Calculated properties

Calculations on the reaction Si-O + H2O → Si-OH + H-O of one molecule with one Si-O bond in a-SiO₂ with a low mass density (single typical site: bond length 1.63 Å, Si under attack with 4 O neighbors, departing O with 2 Si neighbors and a bond angle of 127°) with r2SCAN+rVV10 (remark: barely checked against measurements; the glass is a bond-switching model; probably about 0.2 eV too low, to judge by coupled cluster on molecules) yield a transition-state energy (relative to the free gas and the empty glass) of 1.36 eV and an activation barrier (from the molecule's lowest state beside the bond) of 1.84 eV.